Computed values

[r²SCAN] SrIr4B4 [P4_2/n]: average Bader charge of Sr = 1.43 e, average Bader charge of Ir = -0.52 e, average Bader charge of B = 0.16 e
[r²SCAN+rVV10] C12H12BN8O4PbRe [P-1]: average Bader volume of H = 6.0 Å³
[r²SCAN+rVV10] C11H12Cl3N2O2PS [P-1]: ΔHf = -0.25 eV atom⁻¹
[r²SCAN] BaAgGe [Pmma]: bare intraband plasma frequency ħω_p = 3.44 eV, lowest bare plasma energy over all polarisations = 2.58 eV, lowest bulk plasmon energy = 9.46 eV, solar-weighted absorptance of an optically thick sample = 56 %, daylight transmittance of a 10 nm film = 35 %, width of the photon-energy range with hyperbolic dispersion = 0.00 eV
[r²SCAN] cubic barium stannate [Pm-3m]: r²SCAN bandgap excluding SOC = 1.57 eV [expt.: band gap = 2.99 eV (cubic perovskite, single crystal, 298 K, indirect, melt-grown, undoped, optical absorption)]
[r²SCAN] ZrNiZn2 [F-43m]: bare intraband plasma frequency ħω_p = 3.03 eV, lowest bulk plasmon energy = 15.27 eV, onset of interband transitions = 0.37 eV, Q_LSP (−ε′/ε″) at 633 nm = 0.07, solar-weighted absorptance of an optically thick sample = 46 %, daylight transmittance of a 10 nm film = 32 %
[r²SCAN+rVV10 shifted to the HSE06 gap] C24H40O2 [P-1]: energy at which direct absorption first reaches 1 per micrometre = 5.42 eV, calculated optical absorption onset relative to Eg = 0.00 eV, energy at which direct absorption first reaches 10 per micrometre = 5.42 eV, linear absorption coefficient (direct transitions, 589 nm) = 0.00 per μm, η_max of an ideal 0.5 μm thick solar cell (direct transitions only) = 0.0 %
[r²SCAN] CsRbNbF6 [P-31c]: magnitude of e²qQ/h at the Rb site = 13.5 MHz, maximum rubidium nuclear quadrupole resonance (NQR) frequency = 6.74 MHz, electric field gradient Vzz at Nb = -9.59 ×10²¹ V/m², quadrupole asymmetry parameter for niobium = 0.00, magnitude of e²qQ/h at the Nb site = 74.2 MHz, maximum niobium nuclear quadrupole resonance (NQR) frequency = 12.4 MHz
[r²SCAN] Ca4AlP [P2/c]: electric field gradient Vzz at Al = 0.52 ×10²¹ V/m², quadrupole asymmetry parameter for aluminum = 0.78, magnitude of e²qQ/h at the Al site = 1.86 MHz, maximum aluminum nuclear quadrupole resonance (NQR) frequency = 0.509 MHz, electric field gradient Vzz at P = -1.64 ×10²¹ V/m², quadrupole asymmetry parameter for phosphorus = 0.18
[r²SCAN] tetragonal lithium metaborate: number of 2p electrons per boron atom in filled states = 1.1, centre of gravity of the occupied B 2p states with respect to the top of the valence band = -5.25 eV, number of 2p electrons per oxygen atom in filled states = 5.0, centre of gravity of the occupied O 2p states with respect to the top of the valence band = -2.68 eV
[HSE] FeHf4S8 [C2/m]: calculated band gap = 0.00 eV
[r²SCAN+rVV10] C13H14N2O3 [P-1]: average Bader charge of C = 0.38 e, average Bader charge of H = 0.09 e, average Bader charge of O = -1.18 e, average Bader charge of N = -1.34 e